Computed values

Formula; Symmetry; System; Method; Remark; Result
diamond-cubic Ge; Fd-3m; interstitial Mn, at the measured lattice, charge +1, spin 2, about C3v symmetry, nucleus: Ge with 4 Ge at 2.45 to 2.53 Å and 1 Mn at 2.46 Å, 2.46 Å from the atom with the most spin; r2SCAN on HSE06 geometries; -; local spin population from Voronoi analysis 0.012 electrons
decomposition of surface-bound IrH(PF3)4 to surface-bound Ir(PF3)4 and H on Ir(111) with 5.0 coadsorbed O atoms per nm²; -; A = 1.61 nm²; harmonic transition-state theory on RPBE//rev-vdW-DF2; "the saddle is mainly another motion than the bond's breaking; the reactant is unbound in this method, so this means little"; "log10 k_fwd (s⁻¹) at 200 °C -11.6; log10 k_fwd (s⁻¹) at 300 °C -7.6; log10 k_fwd (s⁻¹) at 400 °C -4.8"
Ti; P63/mmc; open step along [1-100] on the (0001) surface, unreconstructed, one layer high; LDA on rescaled PBEsol geometries; the same calculation in r2SCAN+rVV10 missed its lab check; "step line tension ratio to the close-packed steps (alternately A and B) 1.23; line energy of an isolated step (extrapolated from terraces 2.9 to 8.0 Å wide) 100.7 meV/Å"
transition structure for formation of ZrHCl3 and GeH3Cl via gas-phase ligand exchange of ZrCl4 with GeH4; -; S = 0 pathway; ωB97X-D3(BJ); -; "forming Ge–Cl bond length 2.36 Å; Mayer bond index for the forming Ge-Cl bond 0.62"
dissociation of adsorbed CH3CH(CH3)NC(CH)NCH(CH3)CH3 into adsorbed CH3CH(CH3)NC(C)NCH(CH3)CH3 and H on the Co/Si-terminated CoSi2(110) surface; -; -; rev-vdW-DF2; not checked against measurements; reaction energy relative to isolated adsorbed species, without coadsorbate interactions -0.02 eV
Ag at the Σ3 (111)[1-10] STGB in bcc W; -; on W sites, solute coverage 5.75 atoms/nm²; r²SCAN; -; "minimum Ag–W separation 2.90 Å; q_Bader(Ag solute) -0.44 e; extra boundary-normal displacement of the grains compared with the clean boundary (positive = expansion) 0.00 Å"
zinc-blende gallium arsenide; -; vacancy-Sn pair (V_{As}–Sn_{Ga}), charge +1, spin 1/2, about Cs symmetry, nucleus: Ga with 4 As at 2.45 to 2.46 Å, 4.13 Å from the atom with the most spin, mean of 2 alike; PBEsol on HSE06 geometries; this charge is never the stable one; local spin population from Voronoi analysis 0.025 electrons
Ta (tantalum); Im-3m, no. 229; Os on Ta's site at the 1/2⟨111⟩ edge dislocation, b = 1/2⟨111⟩, line direction ⟨112⟩, slip plane (110), defect spacing of 8.0 Å along the line; GGA-PBEsol; the same calculation in r2SCAN missed its lab check; defect–dislocation binding energy, positive for attraction 0.08 eV
gaseous InCl2(NMe3); -; name: dichloro(trimethylamine)indium; G0W0@ωB97X-D3(BJ)//ωB97X-D3(BJ); not checked against measurements; "IE of occupied level 7, numbered from the top with degenerate levels merged 11.3 eV; IE of occupied level 8, numbered from the top with degenerate levels merged 11.8 eV; IE of occupied level 9, numbered from the top with degenerate levels merged 13.3 eV; IE of occupied level 10, numbered from the top with degenerate levels merged 13.8 eV; IE of occupied level 11, numbered from the top with degenerate levels merged 14.1 eV; IE of occupied level 12, numbered from the top with degenerate levels merged 14.4 eV"
non-crystalline HfSiO4; -; reaction Hf-O + CH3OH → Hf-OCH3 + H-O of one molecule with one Hf-O bond, at one 1.98 Å bond picked for a low transition state, with the attacked Hf bonded to 6 O, and the leaving O to 1 Si and 1 Hf at an angle of 142° to the bond, before the molecule comes; r2SCAN+rVV10; a learned potential made the glass; "Bader effective charge of the Hf being attacked 2.65 e; leaving O Bader charge -1.46 e"
(101) surface of α-cristobalite SiO2 with a single-silanol density of 4.9 nm⁻²; -; "O atom (in C4H10GaO3; bonded to O and C) of the adsorbed product of the step O-GaEt2* + O3 → O-GaEt(OOOEt)* (earlier: GaEt3 binds at O-H and loses Et as C2H6), adsorption density 0.61 nm⁻²"; r2SCAN+rVV10; the product may have lower forms; "length of the O–O bond 1.43 Å; oxygen–carbon bond length 1.43 Å; Δz above the uppermost heavy atom of the adsorbate-free surface 1.9 Å"
Al(Me-amd)(CH3)2 adsorbed on Ru(10-15); -; Me-amd: N,N'-dimethylacetamidinate; detailed balance with unit sticking on optB88-vdW//rev-vdW-DF2; "the same calculation in rev-vdW-DF2 missed its lab check on binding energies; some starts fell apart, so it may be short-lived"; log10 of the desorption rate constant in s⁻¹ at 400 °C -0.8
HfZrO4 (HZO); Pc, no. 7; La-Ga pair (La_{Hf}–Ga_{Hf}), polar orthorhombic phase, Hf and Zr in alternate (001) planes, charge -1, spin 1/2, about C1 symmetry, nucleus: Zr with 7 O at 2.05 to 2.24 Å, 2.24 Å from the atom with the most spin; PBEsol on HSE06 geometries; this charge is never the stable one; "e²qQ/h (⁹¹Zr) -18.2 MHz; local spin population from Voronoi analysis -0.009 electrons"
aqueous cleavage of the Si-Si bond of SiH2-Si on an edge of a ten-atom cage cut from silicon and capped with H, as on a (100) face (a cluster model of silicon) by acid hydrolysis with H3O⁺; -; with 3 extra water molecules treated explicitly, 1 mol L⁻¹ etchant, direct pathway involving no adduct; r2SCAN-D4/SMD//B3LYP-D4; "this method missed its lab check; the change with temperature is unreliable; probably too high, as the hydronium must stay beside the bond"; "common logarithm of the transition-state theory (TST) rate per bond per second in 1 molar etchant at 80 °C -13.3; common logarithm of the transition-state theory (TST) rate per bond per second in 1 molar etchant at 160 °C -10.3"
an O vacancy near the interface of amorphous La2O3 on amorphous SiO2; -; 5.8 Å into the amorphous SiO2 from interface 2, at a site bonded to 2 Si; r²SCAN; "one site in one model; includes a wider rearrangement of the stack; not converged with the cell's size; an unsure charge correction; the same calculation in HSE06 missed its lab check"; effective correlation energy U_eff at charge state +1 -2.74 eV
Mo(C6H6)2(g) + 12 O2(g) → Mo(s) + 12 CO2(g) + 6 H2(g); -; -; CCSD(T) with measured sublimation enthalpies; -; change in enthalpy on reaction, ΔH, at 298 K -51.95 eV
amorphous In2O3 (a-In2O3); -; O atom (bonded to 4 In at 2.11 to 2.27 Å), quenched structure 7, no defects; r²SCAN; "such values missed their lab check; a learned potential made the glass; the sign means little, as η is near 1"; "nuclear quadrupole coupling constant C_Q of ¹⁷O 2.44 MHz; electric field gradient asymmetry parameter 0.93"
HfO2; Pca21; Sc on Hf's site next to Sr on Hf's site, in its lowest form at each charge; HSE06; not checked against measurements; "ΔE_form at ε_vol = -1.5% (hydrostatic), q = -1, EF at VBM 294 meV; ΔE_form at ε_vol = +1.5% (hydrostatic), q = -1, EF at VBM -292 meV; change in defect formation energy at -2% biaxial strain in the (001) plane for charge state -1, with the Fermi level at the VBM 325 meV; change in defect formation energy at +2% biaxial strain in the (001) plane for charge state -1, with the Fermi level at the VBM -380 meV; formation energy change ΔE_form at the VBM for defect charge -1 (uniaxial stress ∥ [100], -1% strain) 64 meV; formation energy change ΔE_form at the VBM for defect charge -1 (uniaxial stress ∥ [100], +1% strain) -68 meV"
adsorbed HN(CH3)2 → adsorbed N(CH3)2 + adsorbed H on η2-CuAl(001) with Al/Cu termination, lattice axes labelled so that b < c < a; -; -; harmonic transition-state theory on r2SCAN+rVV10//rev-vdW-DF2; the same calculation in rev-vdW-DF2 missed its lab check on barriers; "log10 k_fwd (s⁻¹) at 200 °C 2.5; log10 k_fwd (s⁻¹) at 300 °C 4.4; log10 k_fwd (s⁻¹) at 400 °C 5.7; log10 of the backward rate constant in site⁻¹ s⁻¹ at 300 °C and unit coverages 5.0; log10 of the reactive sticking coefficient at 300 °C -0.3"
gaseous FeBr2; -; name: iron dibromide; G0W0@ωB97X-D3(BJ)//ωB97X-D3(BJ); not checked against measurements; "IE of occupied level 7, numbered from the top with degenerate levels merged 12.2 eV; IE of occupied level 8, numbered from the top with degenerate levels merged 13.1 eV; IE of occupied level 9, numbered from the top with degenerate levels merged 13.2 eV; IE of occupied level 10, numbered from the top with degenerate levels merged 14.3 eV; IE of occupied level 11, numbered from the top with degenerate levels merged 14.9 eV; IE of occupied level 12, numbered from the top with degenerate levels merged 15.2 eV"
InGaZnO4; -; recoiling O atom, layered, Ga/Zn-ordered structure, axes b < a < c, bonded to 1 Ga and 3 In, 182-atom cell at 0 K, kicked along [-0.93 1 -0.13], 51° from pointing at a bonded neighbour, on a line that passes 0.7 Å from the O atom 3.3 Å ahead; r2SCAN molecular dynamics; "this method missed its lab check in oxides; may be off, as a trajectory didn't conserve energy well; from the kinematics of one head-on collision with a free atom"; "threshold H ion energy for any lasting displacement damage 88.3 eV; threshold He ion energy for any lasting displacement damage 30.8 eV; threshold B ion energy for any lasting displacement damage 20.5 eV; threshold F ion energy for any lasting displacement damage 19.8 eV; threshold Ar ion energy for any lasting displacement damage 24.1 eV; threshold As ion energy for any lasting displacement damage 34.0 eV"
4H-SiC slab with a bare (11-20) face; -; "O atom (in C2H5O; bonded to C, and to Si of the surface) of reacted EtOH (split into C2H5O (on Si) and H (on C)), adsorption density 0.93 nm⁻²"; r2SCAN ΔSCF on r2SCAN+rVV10 geometries; other products may be lower; O 1s core ionization energy (relative to the vacuum level of the surface with no adsorbate, calibrated using one experimental peak) 536.50 eV
Wulff shape of hexagonal (P-3m1) La2O3; -; with water at a chemical potential of -1.0 eV from a free molecule's energy at 0 K, built from the faces (0001), (01-11), (10-10), (10-11), (11-20); r2SCAN+rVV10; not checked against measurements; "fraction of the total facet area that is (0001) 1 %; fraction of the total facet area that is (10-10) 26 %; fraction of the total facet area that is (01-11) 39 %; fraction of the total facet area that is (10-11) 34 %; fraction of the total facet area that is (11-20) 0.0 %"
Mo at the Cu(111)/3C-SiC(111) coincidence interface with Si-terminated SiC; -; one solute per 0.72 nm² of interface, lattice-matched at 13:9 surface cells with a 13.9° twist, mismatch strain of -1.4% and -1.4% taken up by SiC; r²SCAN; "not checked against measurements; an idealized interface, with no sites tried inside the SiC; the conductor would break within itself first; includes a transfer of charge that parted faces wouldn't have"; surface segregation energy E_seg^surf relative to substitution in bulk Cu, solute on the SiC fracture surface (negative if bound) -0.59 eV